Simulation summary

Crystal	System	Theory	Remark	Result
amorphous In-Ga-Zn oxide (In:Ga:Zn = 5:1:3)	Zn atom (bonded to 4 O; 3.97 Å from the defect) at an O vacancy (charge 0; the missing O was bonded to 4 In; nearest metals In at 1.8 Å, In at 1.9 Å, In at 1.9 Å, In at 3.6 Å and In at 3.7 Å)	HSE06 on r²SCAN geometries	such values missed their lab check; a learned potential made the glass	C_Q(⁶⁷Zn) 15.5 MHz
unsupported (100) nanosheet comprising 6 cationic layers of antipolar Pbca-Hf0.5Zr0.5O2	indexed with a = 10.0 Å, b = 5.2 Å, c = 5.1 Å, alternating Hf/Zr planes, -3% in-plane biaxial strain, unpassivated	r²SCAN+rVV10	not checked against measurements; it may have no barrier to the lower form; only metastable	energy relative to the most stable structure found for this film 140 meV per cation
the transition state of the gas-phase protolysis Pt(CH3)3Cp + CH3OH → Pt(CH3O)(CH3)3 + CpH	singlet path	ωB97X-D3(BJ)	-	r_Pt–C (breaking bond) 2.43 Å; Mayer bond index of the breaking Pt···C bond 0.62; r_H–O (breaking bond) 1.46 Å; Mayer bond index of the breaking H···O bond 0.21; length of the forming Pt–O bond 2.10 Å; Mayer bond order of the forming Pt-O bond 0.42
otherwise clean GaAs(111)A-2×2	reaction H2(g) + CH3* → H* + CH4(g) (exchange with a surface group; the molecule's H atom bonds to the surface group's C atom, and the rest of the molecule stays on the surface) at a surface Ga atom, a neighbouring As bears H, 1.66 nm² cell	transition-state theory on r²SCAN+rVV10	not checked against measurements	log rate (base 10, s⁻¹ per free site) with the gas at 1 Torr as the initial state, at 400 °C -7.1; log rate (base 10, s⁻¹ per free site) with the gas at 1 Torr as the initial state, at 550 °C -5.2; log rate (base 10, s⁻¹ per free site) with the gas at 1 Torr as the initial state, at 700 °C -3.9